Q: What does MACE-MPA-0 (machine-learned potential) give for tetragonal intermetallic Ni2AuAl (P4/mmm, No. 123)?
A: The Hill shear modulus is 43.88 GPa, the Hill Young's modulus E_H is 120.2 GPa, the elastic tensor component C11 is 172.3 GPa, the elastic tensor component C12 is 134.7 GPa, the elastic tensor component C13 is 148.1 GPa and the elastic tensor component C33 is 174.8 GPa.

Task: estimate the PET-OMat-S (machine-learned potential) result for orthorhombic SrPdFeAs2 (strontium palladium iron arsenide) (F222, No. 22).
Answer: Hill shear modulus 21.06 GPa, Hill Young's modulus E_H 54.57 GPa, isotropic Poisson ratio (VRH) 0.296, longitudinal sound velocity v_l (polycrystalline) 3.313 km s⁻¹, speed of sound (shear waves, polycrystal) 1.784 km s⁻¹ and elastic Debye temperature θ_D 218.2 K

Q: What does MACE-MPA-0 (machine-learned potential) give for orthorhombic intermetallic Fe7Pd (Pmmm, No. 47)?
A: The Hill shear modulus is 81.01 GPa, the Hill Young's modulus E_H is 211.6 GPa, the isotropic Poisson ratio (VRH) is 0.306, the longitudinal sound velocity v_l (polycrystalline) is 5.910 km s⁻¹, the speed of sound (shear waves, polycrystal) is 3.125 km s⁻¹ and the elastic Debye temperature θ_D is 448.8 K.

Q: What does PET-OMat-S (machine-learned potential) give for orthorhombic intermetallic LaMnAl4 (Pmma, No. 51)?
A: The Hill shear modulus is 49.15 GPa, the Hill Young's modulus E_H is 121.2 GPa, the isotropic Poisson ratio (VRH) is 0.233, the longitudinal sound velocity v_l (polycrystalline) is 5.653 km s⁻¹, the speed of sound (shear waves, polycrystal) is 3.334 km s⁻¹ and the elastic Debye temperature θ_D is 413.0 K.